DFT results

r2SCAN meta-GGA gives scheelite-type AgO4I (001) (8.8 Å slab) a valence band maximum below the vacuum level of 7.39 eV. GGA-PBEsol predicts that indium incorporated on the silicon sublattice (next to 2 Mo, 6 Si and 4 Ti) in orthorhombic TiMoSi2 in Pmm2 (1 of 16 replaced) has a near-Fermi-level density of states (DOS, window half-width ≈ 0.4 eV) of 0.495 states/eV per atom. GGA-PBE gives a neutral missing sulfur atom (site 1 of 4) in triclinic HgZnGa4S8 in P1 (28-atom simulation cell, with respect to the elemental phases) a defect formation energy of 2.53 eV. PET-MAD-S 1.6 (machine-learned potential) predicts that tetragonal HfVGe (001) in I4/mmm (7.2 Å slab) has a γ_surf of 1.95 J/m2. Stillinger-Weber (force field) predicts that Zn2CdHgSe4 in P-42m has an incompressibility of 59 GPa. GGA-PBEsol predicts that phosphorus incorporated on the selenium sublattice (6-fold site) in trigonal Bi2Se in P-3m1 (1 of 12 replaced) has a near-Fermi-level density of states (DOS, window half-width ≈ 0.4 eV) of 0.565 states/eV per atom. GGA-PBEsol gives Ga3As2Sb in C2 a calculated bandgap of 0.15 eV. r²SCAN+rVV10 predicts that orthorhombic Ti2CTe2 in Fmmm has a near-Fermi-level density of states (DOS, window half-width ≈ 0.4 eV) of 0.568 states/eV per atom. HSE06@PBE predicts that the (100) surface of Ga3PAs2 in Imm2 (5.9 Å film) has a valence band maximum below the vacuum level of 5.50 eV. LAK gives corundum-type indium sesquioxide (0001) in R-3c (7.3 Å slab) (remark: doubtful: it includes the strain energy of another functional's geometry) a γ_surf of 1.42 J/m2. TPSS gives YGa3Sc6N10 in Pm (remark: doubtful: it includes the strain energy of another functional's geometry) a formation energy per atom of -1.34 eV per atom. DFT-LDA predicts that monoclinic CaMgH4 in P2_1/m has a V/N of 9.9 Å3/atom. GGA-PBE predicts that a neutral gallium self-interstitial in rhombohedral ordered Al0.5Ga0.5F3 in R-3 (32 atoms/cell) (remark: doubtful) has a total magnetization of the cell of 0.393 μ_B and a maximum local spin moment of 0.045 μ_B. EAM (force field) predicts that cubic Ta3Fe in Fm-3m has an enthalpy of mixing ΔH_mix with respect to pure Im-3m tantalum and Im-3m iron of -272.2 meV/atom. GGA-PBE predicts that tetragonal Ti2Mo2CN in I-4m2 has a V/N of 12.8 Å3/atom. GGA-PBEsol predicts that neutral nickel on the selenium site in NiAs-type nickel monoselenide (32 atoms/cell) has a near-Fermi-level density of states (DOS, window half-width ≈ 0.4 eV) of 0.783 states/eV per atom.